Computed values

| crystal | symmetry | system | theory | remark | result | measured |
|---|---|---|---|---|---|---|
| Y3Ni2Ag3 | P-62m, #189 | +2% biaxial strain in the (0001) plane, other dimensions held | DFT-LDA | doubtful: the average over energy may be far from the value at the Fermi level itself, and can even change the other way | density of states within about 0.2 eV of the Fermi level 0.738 states/eV per atom | - |
| MoNiAg2Al6 | Amm2, #38 | -1% uniaxial strain along [100] | GGA-PBEsol | - | density of states within about 0.2 eV of the Fermi level 0.337 states/eV per atom; energy relative to the unstrained cell 0.464 meV/atom; uniaxial stress, positive in tension -1.177 GPa | - |
| Ir2Ni2Ge3Si | Pm | +1.5% biaxial strain in the (010) plane | rSCAN | - | density of states within about 0.2 eV of the Fermi level 0.291 states/eV per atom | - |
| As2Ga2S3Te3 | R3m | +0.5% biaxial strain in the (0001) plane | r²SCAN+rVV10 | doubtful: the average over energy may be far from the value at the Fermi level itself, and can even change the other way | density of states within about 0.2 eV of the Fermi level 0.119 states/eV per atom | - |
| Ag2NiAl3 | P3m1, #156 | - | r²SCAN-L | doubtful | density of states within about 0.2 eV of the Fermi level 0.362 states/eV per atom | - |
| Nb5MoCo4 | P4/mmm, #123 | -0.5% biaxial strain in the (001) plane | r²SCAN | - | density of states within about 0.2 eV of the Fermi level 1.082 states/eV per atom; energy relative to the unstrained cell 1.086 meV/atom; mean in-plane stress, positive in tension -1.900 GPa | - |
| manganese aluminum (MnAl) | Pm-3m, #221 | - | r²SCAN | - | density of states within about 0.2 eV of the Fermi level 0.510 states/eV per atom; mean Fermi velocity 5.665 10⁵ m/s; spin polarisation near the Fermi level -35.63 %; largest spin moment on one atom 3.184 μB | MnAl (τ, P4/mmm): ordered moment = 1.94 μB (for Mn) |
| 2H-niobium(IV) sulfide | - | +2% uniaxial strain along [11-20] | LDA+SOC | - | density of states within about 0.2 eV of the Fermi level 0.925 states/eV per atom | - |
| Fe6Si | R-3m, #166 | at 5 GPa | OFR2 | - | density of states within about 0.2 eV of the Fermi level 0.833 states/eV per atom; spin polarisation near the Fermi level 21.50 %; largest spin moment on one atom 2.268 μB | - |
| antiperovskite Sc3InN | - | +2.4% biaxial strain in the (111) plane | vdW-DF-cx | - | density of states within about 0.2 eV of the Fermi level 0.508 states/eV per atom | - |
| CrAg3Se4 | P-43m, #215 | - | r²SCAN | - | density of states within about 0.2 eV of the Fermi level 0.497 states/eV per atom; spin polarisation near the Fermi level 46.98 %; largest spin moment on one atom 2.024 μB | - |
| W2CoAg4Cu | P4/mmm | - | TM | - | density of states within about 0.2 eV of the Fermi level 1.082 states/eV per atom | - |